{"compound": "Bi7Ta3O18", "space_group": "C2/m", "method": "DFT-HSE06", "theoretical smallest direct band-gap energy Eg,dir [eV]": 3.68, "theoretical band gap with SOC [eV]": 3.19}
{"compound": "Cu2NiTeO6", "space_group": "I212121", "method": "r2SCAN+U", "theoretical smallest direct band-gap energy Eg,dir [eV]": 1.08}